Computed values

Compound & Space group & System & Method & Remark & Result \\
\hline
Cd$_{3}$AsCl$_{3}$ & No. 6 & - & PET-OMat-S (machine-learned potential) & - & shear modulus (Hill average) 6.38 GPa; Young's modulus (Hill average) 16.64 GPa; Poisson's ratio (Hill average) 0.304; longitudinal speed of sound in a polycrystal 2.491 km/s; transverse speed of sound in a polycrystal 1.322 km/s; elastic Debye temperature 136.2 K \\
RuNb$_{3}$ & No. 63 & - & OFR2 & - & calculated band gap 0.00 eV \\
Hf2Ni3Si4 & P-3m1 & - & N12 & - & calculated band gap 0.00 eV \\
Ti$_{5}$GaInSb$_{7}$ & No. 160 & - & r²SCAN & - & volume 26.2 Å³ per atom \\
MoTaS$_{4}$ & No. 187 & - & r²SCAN+D3(BJ) & - & volume 18.7 Å³ per atom \\
CS$_{2}$ (carbon disulphide) & No. 166 & - & r²SCAN+D3(BJ) & - & elastic constant C44 1.15 GPa \\
CaSeO4 & I41/a & - & AM05 & - & volume 12.6 Å³ per atom \\
WC & F-43m & - & GGA-PBEsol & - & refractive index at 589 nm 3.587; refractive index at 193 nm 1.501; extinction coefficient at 193 nm 2.252 \\
K$_{2}$UO$_{4}$ (potassium uranate) & No. 65 & - & r²SCAN50 & - & calculated band gap 7.73 eV \\
PuGe$_{2}$ & No. 15 & +2.25% uniaxial strain along [001], other dimensions held & r²SCAN & - & net magnetic moment 0.00 μB per atom \\
TiSSe & No. 7 & - & GGA-PBEsol & - & energy relative to the I212121 order -0.253 meV/atom \\
Bi$_{2}$CN$_{2}$O$_{2}$ & No. 164 & - & rMGGAC & - & hole mass (harmonic mean over directions) 0.983 m_e \\
NiV$_{4}$InSe$_{8}$ & No. 216 & - & PET-OMat-S (machine-learned potential) & - & volume 21.2 Å³ per atom \\
HfTaTeSSe2 & C2/m & +1.6% biaxial strain in the (010) plane & HSE06+D3(BJ) & - & calculated band gap 0.00 eV \\
Pb2ZnS2Se & Cmc21 & - & r²SCANh & - & calculated band gap 1.68 eV \\
MoNbC$_{2}$ & No. 174 & - & r²SCAN+D3(BJ)-ATM & - & energy relative to the P-62m order 0.588 meV/atom \\
In$_{2}$Bi$_{2}$Te$_{3}$S$_{3}$ & No. 6 & - & sX-LDA & - & calculated band gap 0.74 eV \\
PtSSe & P3m1 & -0.5% uniaxial strain along [11-20] & r²SCAN+D3(BJ) & - & energy relative to the unstrained cell 0.225 meV/atom; uniaxial stress, positive in tension -0.726 GPa \\
In$_{2}$Bi$_{2}$La$_{2}$O & No. 139 & - & r²SCAN & - & bulk modulus 42 GPa \\
HfZnGa2 & P4/mmm & - & GGA-PBEsol & without LO-TO splitting & highest zone-center phonon frequency 216 cm⁻¹ \\
PbAg$_{8}$ & No. 139 & - & BEEF-vdW & - & formation energy 0.03 eV per atom \\
SnSeTe & - & two-dimensional structure, +3% biaxial strain in its plane & HSE & - & electron affinity 5.54 eV \\
AgNCO & No. 63 & - & RPA@r²SCAN & - & formation energy 0.47 eV per atom \\
CaRh3Ga2 & P6/mmm & - & LDA & - & formation energy -0.65 eV per atom \\